First-principles data

1. MgPb₂S₂Se [Immm, No. 71]: GGA-PBE frequency of the lowest Γ-point optical mode (negative values denote imaginary frequencies) 37.09 cm^-1, average high-frequency dielectric constant 11.73, long-wavelength index of refraction (isotropic average) 3.425
2. PbSn₂O₃ [P2₁/m, No. 11]: SevenNet-l3i5 (machine-learned potential) V/N 20 Å³/atom
3. Li₂BiNbO₆ [R3̄, No. 148], under biaxial strain of -1% in the (0001) plane: r²SCAN theoretical smallest valence-to-conduction band gap at the same k-point 1.859 eV
4. NiSnO2Cl2, sheet, -0.75% uniaxial strain along a shortest lattice vector: HSEsol theoretical energy gap 1.7 eV
5. Cd₂HgS₂Se [P3m1, No. 156], under 1 GPa: Stillinger-Weber (force field) V/N 25 Å³/atom
6. GeSi3O8 [P3]: PBE0@PBE theoretical smallest valence-to-conduction band gap at the same k-point 7.464 eV
7. rock-salt GaTe [Fm-3m]: rev-vdW-DF2 theoretical density 6.434 g cm⁻³, average nearest-neighbor distance 2.942 Å, cell parameter a 5.884 Å, minimum nearest-neighbour distance for Ga 2.942 Å; vs observed: GaTe (monoclinic, C2/m): density = 5.44 g/cm³
8. YLuTa2O8 [P2], +1% biaxial strain in the (001) plane: MACE-MPA-0 (machine-learned potential) E_strain 1.269 meV/atom, average of the two in-plane principal stresses (tension taken as positive) 1.619 GPa
9. RbLiAu2 [P4/mmm], at 2 GPa: PET-MAD-S 1.6 (machine-learned potential) V/N 22 Å³/atom
10. In₂Sn₂O₇ [Fd3̄m, No. 227], under 6 GPa: HSE06@PBE theoretical energy gap 2.2 eV
11. SiGe [Pmma, No. 51]: GGA-PBE frequency of the lowest Γ-point optical mode (negative values denote imaginary frequencies) 98.47 cm^-1
12. Co2NiAg [P3m1]: PET-OMat-S (machine-learned potential) V/N 13 Å³/atom
13. Ta₂NbSbO₁₀ [Pm, No. 6]: GGA-PBE conduction-band effective mass 0.70 m0
14. Fe2PCl [P4mm], -1% uniaxial strain along [110]: LDA total magnetic moment per atom 1.1 μB/atom
15. Na₆CSe [P6̄m2, No. 187]: GGA-PBEsol cell parameter a 4.868 Å, c 8.750 Å, theoretical density 2.116 g cm⁻³, average nearest-neighbor distance 2.660 Å
16. Si₄C₃Ge [Pmm2, No. 25], under 6 GPa: MS2 density of states within about 0.2 eV of the Fermi energy 0.116 states/eV per atom